First-principles data

1. tin sesquisulfide, free-standing 2D crystal: r²SCAN+D3(BJ) theoretical maximum gap around the Fermi energy 1.307 eV, theoretical HOMO-LUMO gap 1.307 eV
2. In2Al4AsSb5 in P1, neutral Al vacancy (V_Al) (site 1 of 4), vs. pure elements, 24 atoms/cell: PBEsol+D3(BJ) formation energy 2.5 eV
3. La2NiCuO6(11-20) slab in R-3, 10.9 Å thin film: DFT (r2SCAN) average nearest-neighbor distance ⟨d_NN⟩ 1.980 Å, height difference between the highest and lowest nuclei in the film 10.17 Å, shortest interatomic distance 1.806 Å
4. LaZnAsN in R3m: DFT (PBEsol) K_0 79 GPa
5. Ag2MnGeS4 in I-4, neutral Mn vacancy, 32-atom cell: DFT (r2SCAN) mean outward relaxation of the nearest neighbours around the defect -0.104 Å, greatest distance moved by any host atom 0.180 Å
6. Ta3TiCo12 in Immm: EAM (force field) K_0 202 GPa
7. Ge2As2Te5 in P-3m1, Cl dopant on a Te site (Cl_Te) (next to 3 As), 5% Cl substitution: hybrid DFT (HSE06) theoretical HOMO-LUMO gap 0.000 eV
8. Ag2In(100) slab in Pnma, 11.9 Å thin film: optPBE-vdW (remark: doubtful: it includes the strain energy of another functional's geometry) surface energy γ 0.7 J m⁻²
9. CoPtCu2 in I-4m2, (100) surface, 5.5 Å film: DFT (LDA) density of states within about 0.2 eV of the Fermi energy 1.314 states/eV per atom, spin polarisation of the electronic states near the Fermi level -71.98 %, max. atomic spin moment m_s 1.874 μ_B
10. Nb2MoGe6 in C222, (001) surface, 13.4 Å film: DFT (r2SCAN) average nearest-neighbor distance ⟨d_NN⟩ 2.579 Å, height difference between the highest and lowest nuclei in the film 11.49 Å, shortest interatomic distance 2.546 Å
11. ordered W0.5Mo0.5Te2 in Pmn21, free-standing 2D crystal, 1-layer slab: r²SCAN+D3(BJ) cleavage energy E_cl 0.4 J m⁻²
12. BeHg3S4(100) slab in I-42m, 8.4 Å thin film: N12 (remark: doubtful: it includes the strain energy of another functional's geometry) surface energy γ 0.4 J m⁻²